First-principles data

Si(110) surface with each outermost Si atom capped by one H atom, C atom (in C5H9O2; bonded to H, O and 2 C) of reacted acetylacetone (enol) (turned into C5H9O2 (with H from the slab, on Si)), adsorbed at an areal density of 0.80/nm² | HSE06 ΔSCF on r2SCAN+rVV10 geometries (remark: not checked against measurements; other products may be lower) | C 1s XPS chemical shift with respect to the C atom of gaseous acetylacetone that is bonded to O and 2 C and lies 1.25, 1.43 and 1.50 Å from its non-hydrogen neighbours: -1.89 eV
OH-terminated m-HfO2(-111) (terminal OH: 2.3 nm⁻², bridging OH: 2.3 nm⁻²), C atom (bonded to 2 H and 2 C; C-C 1.53 to 1.54 Å) of intact adsorbed BuPO3H2, adsorbed at an areal density of 0.76/nm² | HSE06 ΔSCF on r2SCAN+rVV10 geometries (remark: not checked against measurements; at best metastable, as a reacted form is lower) | core-level C 1s binding-energy shift (relative to C bonded to 2 H and 2 C in gaseous BuPO3H2, 1.52 and 1.53 Å from its heavy neighbours): -0.62 eV
O-covered Mo(110) (0.50 ML, threefold sites, 2×1), C atom (bonded to 2 H, C and Zn, and to Mo of the surface) of intact adsorbed ZnEt2, adsorbed at an areal density of 0.89/nm² | PBEsol ΔSCF on r2SCAN+rVV10 geometries (remark: not checked against measurements; at best metastable, as a reacted form is lower) | core-level C 1s binding-energy shift (relative to C bonded to 2 H, C and Zn in gaseous ZnEt2, after adding the adsorbate-free surface's work function): -0.99 eV
surface-hydroxylated (0001) α-Al2O3 (areal density of bridging OH = 15.3 nm⁻²), C atom (in C8H11O2Si; bonded to H and 2 C; one of 5 alike) of the adsorbed product of the step O-H* + SiPh(OMe)3 → O-SiPh(OMe)2* + MeOH, adsorbed at an areal density of 0.73/nm² | PBEsol ΔSCF on r2SCAN+rVV10 geometries (remark: not checked against measurements; the product may have lower forms) | core-level C 1s binding-energy shift (relative to C bonded to H and 2 C in gaseous SiPh(OMe)3, 1.39 and 1.40 Å from its heavy neighbours): -0.74 eV
low-cristobalite SiO2 (101) facet terminated by single silanols at 4.9/nm², C atom (in C12H31MoN4; bonded to 3 H and N; one of 4 alike) of the adsorbed product of the step O-H* + Mo(NtBu)2(NMe2)2 → O-Mo(NtBu)(NHtBu)(NMe2)2*, adsorbed at an areal density of 0.61/nm² | PBEsol ΔSCF on r2SCAN+rVV10 geometries (remark: not checked against measurements; the product may have lower forms) | core-level C 1s binding-energy shift (relative to C bonded to 3 H and N in gaseous Mo(NtBu)2(NMe2)2): -0.18 eV
Ru(0001), with a quarter layer of O in hcp hollows (2×2), C atom (bonded to H, 2 C and Pt; one of 2 alike) of intact adsorbed Pt(MeCp)Me3, coverage 0.99 per nm² | PBEsol ΔSCF on r2SCAN+rVV10 geometries (remark: not checked against measurements; partly dissociated, with a bond stretched by over 18%) | core-level C 1s binding-energy shift (relative to C bonded to H, 2 C and Pt in gaseous Pt(MeCp)Me3, 1.43, 1.43 and 2.33 Å from its heavy neighbours, after adding the adsorbate-free surface's work function): -0.68 eV
InGaZnO4 (amorphous, bare surface), C atom (bonded to 3 F and C; C-F 1.33 to 1.39 Å, C-C 1.51 Å) of intact adsorbed hexafluoroacetylacetone (enol), adsorbed at an areal density of 0.86/nm² | PBEsol ΔSCF on r2SCAN+rVV10 geometries (remark: not checked against measurements; one small patch, and a learned potential made the glass; at best metastable, as a reacted form is lower; a bond of the surface opens) | C 1s photoelectron binding-energy shift ΔEb measured from the C of a free hexafluoroacetylacetone (Hhfac) molecule that is bonded to 3 F and C at heavy-atom distances of 1.32, 1.34, 1.35 and 1.54 Å: -0.67 eV
Ir(111)-(2×2)-O (θ = 1/4, fcc sites), C atom (bonded to 3 H and N; one of 8 alike) of intact adsorbed Sn(NMe2)4, adsorbed at an areal density of 0.98/nm² | RPBE ΔSCF on r2SCAN+rVV10 geometries (remark: not checked against measurements; partly dissociated, with a bond stretched by over 18%) | C 1s core-level shift (CLS) from C bonded to 3 H and one N in the isolated Sn(NMe2)4 molecule, aligned to the vacuum level by adding the adsorbate-free slab's work function: -1.09 eV